First-principles data

formula & symmetry & functional & result \\
\hline
In$_{2}$SrBa$_{2}$As$_{4}$ & C2/m, monoclinic & HSE06 & electronic permittivity 10.0; refractive index 3.17; birefringence 0.358; reflectance below the gap 0.270; electronic polarisability 48.1 Å³ per formula unit \\
Ga$_{2}$Ag$_{2}$TeS$_{3}$ & C2, monoclinic & r2SCAN & powder d 31.6 pm/V; largest d with pump and harmonic polarised alike 55.8 pm/V; Miller ratio 0.140 pm/V \\